Computed values

r2SCAN+rVV10 gives TiTaS4 [Cm] a cell volume per atom of 19.6 Å^3/atom. r2SCAN+D4 predicts that YTeBr [Pmmn] has a net magnetization of 0.00 μB/atom. r2SCAN+rVV10 gives PbAcI [P-3m1] a ΔE_f of -1.04 eV/atom. GGA-PBE predicts that the LaPd2(10-11) surface [P6/mmm] has a surface formation energy of 0.79 J m⁻². r²SCAN gives the TiFeRuSi(110) surface [F-43m] (spin polarisation off) a surface formation energy of 2.78 J m⁻². r2SCAN+rVV10 gives the Ba2Pt(0001) surface [R-3m] a work function of 2.62 eV. HSE gives Ra2Ca2Bi2O [P63/mmc] a calculated band gap of 1.54 eV. rev-vdW-DF2 gives K2HfI6 [R-3] a net magnetization of 0.00 μB/atom. r²SCAN predicts that the (211) surface of As [Pm-3m] (remark: perhaps lowered by a distortion) has a surface formation energy of 0.25 J m⁻². r2SCAN+rVV10 gives PbEuTe2 [P4/mmm] a net magnetization of 0.00 μB/atom. r²SCAN gives β-BaCu4S3 a calculated density of 5.57 g/cm^3, an energy relative to the most stable decomposition products of 52 meV/atom and a cohesive energy of 4.06 eV/atom. r²SCAN gives ZnS2 [P212121] a calculated density of 3.28 g/cm^3 and a cohesive energy of 2.91 eV/atom.